Simulation summary

atomic H coadsorbed with acetylacetonate on Ru(0001) (acac preadsorbed at 2.5 per nm²), 1.59 nm² cell, acac: acetylacetonate
functional: rev-vdW-DF2
net Bader charge on the adsorbate: -0.28 e
work function change on adsorption: -0.16 eV
highest harmonic wavenumber of the adsorbate: 1118 cm-1

SiMe3(OH) adsorbed on bare Co(0001), coverage 1.19 per nm², intact
functional: r2SCAN+rVV10
net Bader charge on the adsorbate: -0.02 e
work function change on adsorption: -1.26 eV
magnitude of the adsorbate's Hirshfeld spin moment: 0.05 μB

Rh(C2H5)F5 on Rh(111)
functional: rev-vdW-DF2
remark: some starts fell apart, so it may be short-lived
net Bader charge on the adsorbate: -1.20 e
work function change on adsorption (one adsorbate per 1.01 nm²): 1.13 eV
highest harmonic wavenumber of the adsorbate: 3045 cm-1

Ti(CH2)(CH3)Cp2 adsorbed on Si-terminated C54-TiSi2(111)
functional: rev-vdW-DF2
net Bader charge on the adsorbate: -0.67 e
work function change on adsorption (one adsorbate per 1.82 nm²): -0.71 eV
highest harmonic wavenumber of the adsorbate: 3163 cm-1

1,3-dimethylimidazol-2-ylidene adsorbed on bare Cu2O(111), coverage 0.81 per nm², intact
functional: r2SCAN+rVV10
remark: at best metastable, as a reacted form is lower in r2SCAN+rVV10
net Bader charge on the adsorbate: 0.21 e
vacuum level shift on adsorption: -1.40 eV

EtCOOH adsorbed on amorphous Si3N4 with 4.3 NH2 and 4.3 NH per nm², coverage 0.86 per nm², intact
functional: r2SCAN+rVV10
remark: one small patch, and a learned potential made the glass; the surface is metastable, as it has a lower form
net Bader charge on the adsorbate: -0.11 e
vacuum level shift on adsorption: 0.41 eV

CH4 on a Si(100)-(2×1) slab whose dimer atoms each carry one Cl, coverage 0.85 per nm², intact
functional: r2SCAN+rVV10
net Bader charge on the adsorbate: 0.00 e
vacuum level shift on adsorption: -0.01 eV

HF/monolayer MoS2, freestanding, coverage 0.72 per nm², intact
functional: r2SCAN+rVV10
net Bader charge on the adsorbate: -0.03 e
vacuum level shift on adsorption: 0.39 eV

TiN(111) with a full layer of O in place of the next N layer, with adsorbed Mo(CO)6, coverage 1.08 per nm², intact
functional: r2SCAN+rVV10
remark: an idealized termination
net Bader charge on the adsorbate: -0.01 e
work function change on adsorption: -0.04 eV

Ti(N(CH3)2)2Cp adsorbed on Al-terminated Al3Ti(110)
functional: rev-vdW-DF2
net Bader charge on the adsorbate: -0.66 e
work function change on adsorption (one adsorbate per 1.87 nm²): -0.68 eV
highest harmonic wavenumber of the adsorbate: 3157 cm-1

MoO2(C2H4)Cl adsorbed on Mo(110)
functional: rev-vdW-DF2
net Bader charge on the adsorbate: -2.71 e
work function change on adsorption (one adsorbate per 1.12 nm²): -0.55 eV
highest harmonic wavenumber of the adsorbate: 3009 cm-1

Pt(MeCp)Me3 adsorbed on bare cubic TaN(100), distorted, coverage 0.65 per nm², intact
functional: r2SCAN+rVV10
remark: partly dissociated, with a bond stretched by over 18%; the thin slab distorts; the surface is metastable, as it has a lower form
net Bader charge on the adsorbate: -1.15 e
work function change on adsorption: -0.04 eV

CH2C adsorbed on Si-terminated ZrSi2(021) (axes c < a < b)
functional: rev-vdW-DF2
net Bader charge on the adsorbate: -1.34 e
work function change on adsorption (one adsorbate per 0.92 nm²): -0.24 eV
highest harmonic wavenumber of the adsorbate: 3030 cm-1

Co(CH3CH(CH3)NC(CH2)NCH(CH3)CH3)* on Si-terminated CoSi2(111)
functional: rev-vdW-DF2
net Bader charge on the adsorbate: -1.97 e
work function change on adsorption (one adsorbate per 1.49 nm²): -1.05 eV
highest harmonic wavenumber of the adsorbate: 3039 cm-1

NF3 adsorbed on fluorinated α-Al2O3(0001), with 15.3 bridging F per nm², coverage 0.73 per nm², intact
functional: r2SCAN+rVV10
net Bader charge on the adsorbate: 0.00 e
vacuum level shift on adsorption: -0.07 eV

IrF6 adsorbed on Ir(111) precovered with 5.8 F per nm², 1.03 nm² cell
functional: rev-vdW-DF2
net Bader charge on the adsorbate: -0.82 e
work function change on adsorption: 0.67 eV
highest harmonic wavenumber of the adsorbate: 662 cm-1